{"formula": "CsCl-structure NiAl(100) (Al-terminated) with one Si_ads per cell", "case": "surface area per cell: 131 Å²", "xc": "r2SCAN + Boltzmann transport", "remark": "this method missed its lab check on pure metals", "surface diffuseness 1 − p (0 = fully specular)": 0.216, "(ρ − ρ_bulk)·d per surface of a thick film [μΩ cm nm]": 2.45, "defect cross-section for diffuse scattering [Å²]": 25.3, "increase in ρt over the clean surface, normalized to 1 defect per nm² [μΩ cm nm]": 2.88}
{"formula": "single Cu adatom on W(110) with 0.25 ML Bi substituted into the top layer", "xc": "GGA-PBEsol", "remark": "not checked against measurements; the adatom is metastable, as it's lower once it enters or rearranges the surface; the added element's arrangement is assumed", "lowest hopping diffusion barrier [eV]": 0.851}
{"formula": "GaCl3 adsorbed on Ir(111)-(2×2)-O with 0.25 ML O in fcc hollows", "case": "not dissociated, surface concentration 0.98E14 cm-2", "xc": "r2SCAN+rVV10", "remark": "not checked against measurements; counts from the monomer, though the vapour can be largely dimers; at best metastable, as a reacted form is lower in r2SCAN+rVV10", "adsorption energy, negative when adsorption is favourable [eV]": -1.91}
{"formula": "PH3 adsorbed on amorphous Si2N2O with 1.7 NH2, 3.4 OH and 3.4 NH per nm²", "case": "coverage 0.85 per nm², intact", "xc": "r2SCAN+rVV10", "remark": "one small patch, and a learned potential made the glass; the surface is metastable, as it has a lower form", "Q_Bader(adsorbate), net [e]": 0.02, "change in vacuum level on adsorption [eV]": 0.02}
{"formula": "4H-silicon carbide", "case": "Co_Si, 4H polytype, charge -2, spin 3/2, on the hexagonal site of Si, about C3v symmetry, nucleus: Co with 4 C at 2.02 to 2.03 Å, part of the defect and with the most spin", "xc": "PBEsol on HSE06 geometries", "remark": "not checked against measurements", "e²Qq/h (⁵⁹Co) [MHz]": 2.36}
{"formula": "CCCC* → 2 C2* on Al-terminated Al3Ti(110)", "xc": "RPBE//rev-vdW-DF2", "ETS − EIS, with the adsorbed reactant as initial state [eV]": 0.86}
{"formula": "aqueous cleavage of the Si-O bond of SiF3-OSi(CH3)3 (a cluster model of a silylated oxide or low-k film) by acid hydrolysis with H3O⁺", "case": "3 added explicit waters, c(etchant) = 1 mol/L, along the associative path", "xc": "ωB97M-V/SMD//B3LYP-D4", "remark": "this method missed its lab check; no saddle was found, so a constrained structure stands in for it", "G_rel of the 1st TS (forming Si–O bond, 25 °C, zero at separated reactants) [kJ mol⁻¹]": 56.1}
{"formula": "AuAl", "sg": "P21/m", "case": "jump of one host Al atom into a neighboring Al vacancy, 2.94 Å jump with fractional vector -0.11, -0.5, 0.36, from the 2e Al site whose nearest neighbor is Au at 2.59 Å to an equivalent one, cell with β = 92°", "xc": "PBEsol + a wind-force scattering model", "remark": "the same calculation in r2SCAN missed its lab check", "electron-wind coefficient K = Z*_wind ρ for current along the jump (negative for a push along the electron flow) [micro-ohm cm]": -55}
{"formula": "β-gallium oxide", "case": "V_O, threefold-coordinated O site with two octahedral Ga neighbors, charge state +2, free-carrier scattering neglected, directionally averaged", "xc": "HSE06 (partly with r2SCAN force constants) + T-matrix and Boltzmann transport", "remark": "the same calculation in r2SCAN missed its lab check on dopants that give free carriers; the defect's scattering is probably a little low; a lower structure may have been missed; this charge state may not be the stable one", "defect concentration for a 10% reduction in lattice thermal conductivity at 300 K [cm⁻³]": 2.1e+19, "defect concentration for a 50% reduction in lattice thermal conductivity at 300 K [cm⁻³]": 3.5e+20}
{"formula": "SiO2 on (001) silicon (model 2)", "case": "Si atom (bonded to 1 H at 1.49 Å and 3 Si at 2.36 to 2.39 Å; bonded to the added H; 2.5 Å into the Si from the interface) at a regular Si-Si bond with added 2 H (charge 0; 1.3 Å into the Si from the interface) in a stack", "xc": "HSE06 ΔSCF", "remark": "atoms' shifts narrowly missed their lab check; one small model of the interface; atoms move off their sites; the named bond stays whole, and another breaks; the frozen core made Si's shifts 12% too large in test molecules", "defect-induced shift in the Si 2p binding energy of the same atom [eV]": 0.09}
{"formula": "AlB2-type MgB2", "sg": "P6/mmm", "case": "averaged over orientations, single crystal with fully diffuse surfaces", "xc": "PBEsol + a Boltzmann size-effect model", "remark": "not checked against measurements; its bulk resistivity comes from a calculation that missed its lab check; the phonons aren't converged", "ρ_film (5 nm, 295 K) [micro-ohm cm]": 14.2, "ρ_film (10 nm, 295 K) [micro-ohm cm]": 10.2, "ρ_film (20 nm, 295 K) [micro-ohm cm]": 7.97, "ρ_film (50 nm, 295 K) [micro-ohm cm]": 6.51}
{"formula": "monoclinic hafnium oxide", "sg": "P21/c", "case": "Au_Hf, total spin moment of 1 μB in the 0 charge state and 0 μB in the -1 charge state", "xc": "HSE06 hybrid DFT", "remark": "one charge is never the lowest (negative U)", "ε(0/−) − Ev [eV]": 1.13, "Ec − ε(0/−) [eV]": 4.59}
{"formula": "gaseous IrCp(CO)(NH3)", "case": "name: ammine(carbonyl)(cyclopentadienyl)iridium", "xc": "binary-encounter-Bethe (BEB) theory on Hartree-Fock orbitals with an ωB97M-V threshold", "remark": "not checked against measurements; Hartree-Fock's electronic state may differ from DFT's", "electron-impact ionization rate constant (Maxwellian EEDF, Te = 2 eV) [m³/s]": 2e-15, "electron-impact ionization rate constant (Maxwellian EEDF, Te = 3 eV) [m³/s]": 9.6e-15, "electron-impact ionization rate constant (Maxwellian EEDF, Te = 5 eV) [m³/s]": 4.3e-14, "electron-impact ionization rate constant (Maxwellian EEDF, Te = 10 eV) [m³/s]": 1.8e-13}
{"formula": "reaction Ru(CH2CHCHCH2)(PhEt)* → Ru(CH2CHCHCH)(PhEt)* + H* on Ru(0001) precovered with 10.1 H per nm²", "case": "1.59 nm² cell, PhEt: ethylbenzene", "xc": "harmonic transition-state theory on r2SCAN+rVV10//rev-vdW-DF2", "remark": "the same calculation in rev-vdW-DF2 missed its lab check on clean surfaces' barriers; the barrier may be far too high, as the path may not begin at the reactant's lowest pose; the search may have missed a lower arrangement of the layer; may be too fast, as any rise to the separated fragments isn't counted", "log10 of the forward rate constant in s⁻¹ at 200 °C": 3.2, "log10 of the forward rate constant in s⁻¹ at 300 °C": 4.9, "log10 of the forward rate constant in s⁻¹ at 400 °C": 6.0, "base-10 logarithm of the reaction probability per incident gas molecule at 300 °C, if not blocked by the layer": 0.0}
{"formula": "InGaZnO4 quenched into the amorphous state at 3 K ps⁻¹", "case": "O atom (bonded to 2 In, 1 Ga and 1 Zn; 3.91 Å from the defect) at an O vacancy (charge 0; the missing O was bonded to 1 In, 1 Ga and 2 Zn; nearest metals Zn at 1.4 Å, Zn at 1.7 Å, In at 2.3 Å, Ga at 2.7 Å and Ga at 3.1 Å)", "xc": "LAK on r2SCAN geometries", "remark": "such values missed their lab check; a learned potential made the glass; includes a lasting rearrangement of the glass", "oxygen-17 quadrupolar coupling C_Q [MHz]": -1.77}
{"formula": "silicon (Si)", "case": "Fe_Si, charge 0, spin 2, about Cs symmetry, nucleus: Si with 4 Si at 2.35 to 2.36 Å, 5.94 Å from the atom with the most spin, mean of 2 alike", "xc": "HSE06 hybrid DFT", "remark": "the isotropic part lacks core polarization", "²⁹Si principal hyperfine coupling constant (smallest in magnitude) [MHz]": -2.92, "intermediate-magnitude principal value of the ²⁹Si hyperfine tensor [MHz]": -3.03, "largest-magnitude principal value of the ²⁹Si hyperfine tensor [MHz]": -4.99}